AsC₂SnTa₄ (space group P-6m2)
functional: DFT (r2SCAN)
absolute value of eQV_zz/h at the arsenic nucleus: 6.67 MHz
highest zero-field quadrupole resonance frequency of the As nuclei: 3.33 MHz

O₄SiV₂ (space group Fd-3m)
functional: hybrid DFT (HSE06)
computed band gap Eg: 3.1 eV